[DFT-r2SCAN] substitutional Al on the Ta site in amorphous TaC, avg. over sites (remark: not checked against measurements; a learned potential made the glass; some hops don't start from their lowest state; only 2 sites gave a value; sites were chosen for an easy hop of the host's atom): energy gained on bringing a Ta vacancy from far away to a neighbouring site = -0.04 eV, activation energy of the vacancy hop relative to that of Ta itself (difference in barriers minus vacancy binding) = -1.11 eV
[RPBE on r²SCAN geometries] substitutional Cu on the Ta site in amorphous Ta₄N, avg. over sites (remark: not checked against measurements; a learned potential made the glass; some hops differ from the host atom's; sites were chosen for an easy hop of the host's atom): energy gained on bringing a Ta vacancy from far away to a neighbouring site = -0.04 eV, activation energy of the vacancy hop relative to that of Ta itself (difference in barriers minus vacancy binding) = -0.19 eV
[PBEsol on r²SCAN geometries] substitutional Cu on the Ta site in amorphous TaB₂, avg. over sites (remark: not checked against measurements; a learned potential made the glass; some hops differ from the host atom's; sites were chosen for an easy hop of the host's atom): energy gained on bringing a Ta vacancy from far away to a neighbouring site = 0.01 eV
[PBEsol on r²SCAN geometries] substitutional Ga on the Ta site in amorphous Ta₃₆Si₁₄N₅₀, avg. over sites (remark: not checked against measurements; a learned potential made the glass; only 1 site gave a value; sites were chosen for an easy hop of the host's atom): energy gained on bringing a Ta vacancy from far away to a neighbouring site = -0.26 eV, vacancy exchange barrier with a neighboring Ta vacancy = 0.43 eV, activation energy of the vacancy hop relative to that of Ta itself (difference in barriers minus vacancy binding) = -0.31 eV
[DFT-r2SCAN] substitutional Re on the Ta site in amorphous Ta₂N, avg. over sites (remark: not checked against measurements; a learned potential made the glass; sites were chosen for an easy hop of the host's atom): energy gained on bringing a Ta vacancy from far away to a neighbouring site = -0.11 eV, vacancy exchange barrier with a neighboring Ta vacancy = 0.53 eV, activation energy of the vacancy hop relative to that of Ta itself (difference in barriers minus vacancy binding) = -0.03 eV
[DFT-r2SCAN] substitutional Si on the Ta site in amorphous Ta₄N₅, avg. over sites (remark: not checked against measurements; a learned potential made the glass; some hops differ from the host atom's; sites were chosen for an easy hop of the host's atom): energy gained on bringing a Ta vacancy from far away to a neighbouring site = 0.20 eV, activation energy of the vacancy hop relative to that of Ta itself (difference in barriers minus vacancy binding) = -0.54 eV
[PBEsol on r²SCAN geometries] substitutional Cu on the Ta site in amorphous Ta₄₀W₃₅Si₂₅, avg. over sites (remark: not checked against measurements; a learned potential made the glass; only 1 site gave a value; sites were chosen for an easy hop of the host's atom): energy gained on bringing a Ta vacancy from far away to a neighbouring site = 0.00 eV, vacancy exchange barrier with a neighboring Ta vacancy = 0.42 eV, activation energy of the vacancy hop relative to that of Ta itself (difference in barriers minus vacancy binding) = 0.01 eV
[DFT-r2SCAN] substitutional Rh on the Ta site in amorphous TaN, avg. over sites (remark: not checked against measurements; a learned potential made the glass; only 2 sites gave a value; sites were chosen for an easy hop of the host's atom): energy gained on bringing a Ta vacancy from far away to a neighbouring site = -0.52 eV, activation energy of the vacancy hop relative to that of Ta itself (difference in barriers minus vacancy binding) = -0.70 eV
[DFT-r2SCAN] substitutional Rh on the Ta site in amorphous Ta₂N, avg. over sites (remark: not checked against measurements; a learned potential made the glass; some hops differ from the host atom's; only 1 site gave a value; sites were chosen for an easy hop of the host's atom): energy gained on bringing a Ta vacancy from far away to a neighbouring site = 0.02 eV, activation energy of the vacancy hop relative to that of Ta itself (difference in barriers minus vacancy binding) = -0.14 eV
[RPBE on r²SCAN geometries] substitutional Au on the Ta site in amorphous Ta₅₀Si₂₀N₃₀, avg. over sites (remark: not checked against measurements; a learned potential made the glass; some hops differ from the host atom's; only 2 sites gave a value; sites were chosen for an easy hop of the host's atom): energy gained on bringing a Ta vacancy from far away to a neighbouring site = 0.66 eV
[RPBE on r²SCAN geometries] substitutional Al on the Ta site in amorphous Ir₄₅Ta₅₅, avg. over sites (remark: not checked against measurements; a learned potential made the glass; only 2 sites gave a value; sites were chosen for an easy hop of the host's atom): energy gained on bringing a Ta vacancy from far away to a neighbouring site = -0.25 eV, vacancy exchange barrier with a neighboring Ta vacancy = 0.22 eV
[RPBE on r²SCAN geometries] Y on Ta's site in amorphous Ru50Ta50, mean over sites (remark: not checked against measurements; a learned potential made the glass; only 1 site gave a value; sites were chosen for an easy hop of the host's atom): energy gained on bringing a Ta vacancy from far away to a neighbouring site = 0.43 eV, vacancy exchange barrier with a neighboring Ta vacancy = 0.44 eV
[RPBE on r²SCAN geometries] Au on Ta's site in amorphous Ta36Si14N50, mean over sites (remark: not checked against measurements; a learned potential made the glass; the glass settled further at some sites; some hops differ from the host atom's; only 1 site gave a value; sites were chosen for an easy hop of the host's atom): energy gained on bringing a Ta vacancy from far away to a neighbouring site = -0.06 eV, activation energy of the vacancy hop relative to that of Ta itself (difference in barriers minus vacancy binding) = -0.53 eV
[DFT-r2SCAN] substitutional Rh on the Ta site in amorphous TaB₂, avg. over sites (remark: not checked against measurements; a learned potential made the glass; some hops differ from the host atom's; sites were chosen for an easy hop of the host's atom): energy gained on bringing a Ta vacancy from far away to a neighbouring site = -0.08 eV, activation energy of the vacancy hop relative to that of Ta itself (difference in barriers minus vacancy binding) = -1.22 eV
[DFT-r2SCAN] W on Ta's site in amorphous Ta2N, mean over sites (remark: not checked against measurements; a learned potential made the glass; sites were chosen for an easy hop of the host's atom): energy gained on bringing a Ta vacancy from far away to a neighbouring site = -0.16 eV, vacancy exchange barrier with a neighboring Ta vacancy = 0.60 eV, activation energy of the vacancy hop relative to that of Ta itself (difference in barriers minus vacancy binding) = 0.09 eV
[DFT-r2SCAN] substitutional Ag on the Ta site in amorphous Ta₅₀Si₂₀N₃₀, avg. over sites (remark: not checked against measurements; a learned potential made the glass; some hops differ from the host atom's; sites were chosen for an easy hop of the host's atom): energy gained on bringing a Ta vacancy from far away to a neighbouring site = 0.54 eV
[DFT-r2SCAN] substitutional Mo on the Ta site in amorphous Ta₃₆Si₁₄N₅₀, avg. over sites (remark: not checked against measurements; a learned potential made the glass; only 1 site gave a value; sites were chosen for an easy hop of the host's atom): energy gained on bringing a Ta vacancy from far away to a neighbouring site = -0.82 eV
[PBEsol on r²SCAN geometries] substitutional W on the Ta site in amorphous Ta₄₀W₃₅Si₂₅, avg. over sites (remark: not checked against measurements; a learned potential made the glass; only 2 sites gave a value; sites were chosen for an easy hop of the host's atom): energy gained on bringing a Ta vacancy from far away to a neighbouring site = -0.21 eV, vacancy exchange barrier with a neighboring Ta vacancy = 1.02 eV, activation energy of the vacancy hop relative to that of Ta itself (difference in barriers minus vacancy binding) = 0.36 eV
[DFT-r2SCAN] substitutional W on the Ta site in amorphous Ru₅₀Ta₅₀, avg. over sites (remark: not checked against measurements; a learned potential made the glass; only 1 site gave a value; sites were chosen for an easy hop of the host's atom): energy gained on bringing a Ta vacancy from far away to a neighbouring site = -0.02 eV
[DFT-r2SCAN] substitutional Rh on the Ta site in amorphous TaC, avg. over sites (remark: not checked against measurements; a learned potential made the glass; some hops don't start from their lowest state; some hops differ from the host atom's; sites were chosen for an easy hop of the host's atom): energy gained on bringing a Ta vacancy from far away to a neighbouring site = -0.33 eV, activation energy of the vacancy hop relative to that of Ta itself (difference in barriers minus vacancy binding) = -0.44 eV
[DFT-r2SCAN] substitutional Cu on the Ta site in amorphous Cu₅₀Ta₅₀, avg. over sites (remark: not checked against measurements; a learned potential made the glass; only 2 sites gave a value; sites were chosen for an easy hop of the host's atom): energy gained on bringing a Ta vacancy from far away to a neighbouring site = -0.25 eV, vacancy exchange barrier with a neighboring Ta vacancy = 0.42 eV
[RPBE on r²SCAN geometries] Si on Ta's site in amorphous TaC, mean over sites (remark: not checked against measurements; a learned potential made the glass; some hops differ from the host atom's; only 2 sites gave a value; sites were chosen for an easy hop of the host's atom): energy gained on bringing a Ta vacancy from far away to a neighbouring site = 0.43 eV, activation energy of the vacancy hop relative to that of Ta itself (difference in barriers minus vacancy binding) = -1.49 eV
[DFT-r2SCAN] Sn on Ta's site in amorphous Ta75Si25, mean over sites (remark: not checked against measurements; a learned potential made the glass; only 2 sites gave a value; sites were chosen for an easy hop of the host's atom): energy gained on bringing a Ta vacancy from far away to a neighbouring site = 0.28 eV
[RPBE on r²SCAN geometries] substitutional Ag on the Ta site in amorphous TaB₂, avg. over sites (remark: not checked against measurements; a learned potential made the glass; some hops differ from the host atom's; sites were chosen for an easy hop of the host's atom): energy gained on bringing a Ta vacancy from far away to a neighbouring site = 0.48 eV